With HSE06 on r2SCAN geometries, we obtain for an O atom (bonded to 2 Ga and 1 Zn at 1.88 to 1.97 Å) in amorphous InGaZnO4 (cooled at 3 K/ps) (defect-free, quenched sample 2) (remark: such values missed their lab check; a learned potential made the glass) a quadrupole coupling C_Q of ¹⁷O of 4.95 MHz.
With transition-state theory on r2SCAN+rVV10, we obtain for one CO molecule in densified amorphous SiO2 (at one cell's bottleneck, in a ring of 7 Si and 7 O atoms, centred 2.03 Å from the nearest atom of the undisturbed glass, closest contact C to O 2.41 Å) (remark: not checked against measurements; the glass is a bond-switching model; uncertain by an order of magnitude or more; a real film may be far more permeable) a log10 of the permeability in mol/(m s Pa) (that cell's, dilute gas, 25 °C) of -48.0, a log10 of the permeability in mol/(m s Pa) (that cell's, dilute gas, 200 °C) of -36.2, a log10 of the permeability in mol/(m s Pa) (that cell's, dilute gas, 400 °C) of -30.1 and a log10 of the permeability in mol/(m s Pa) (that cell's, dilute gas, 900 °C) of -23.9.